DFT results

Lu2Ti2O7(110) on a Ba3MgNb2O9(11-20) substrate was studied in r²SCAN+rVV10 with HSE06 band edges, where its valence band lineup (Lu2Ti2O7 measured from Ba3MgNb2O9) equals -0.43 eV and its conduction band lineup (Lu2Ti2O7 measured from Ba3MgNb2O9) equals -0.41 eV.
amorphous Hf0.9Y0.1O1.19N0.51 on 4H-SiC was studied in dielectric-dependent PBE0 (remark: a learned potential made the glass), where its calculated E_g,ins equals 4.319 eV.
Within r²SCAN with HSE06 band edges, a ScB2 contact on Ga2AsSb(001) (remark: this method failed its lab check) is found to have an n-type SBH of 0.12 eV and a p-type SBH of 0.30 eV.
a HfIr3 contact on ZnS(001) was studied in r²SCAN, where its energy per unit interface area equals 1.12 J m⁻².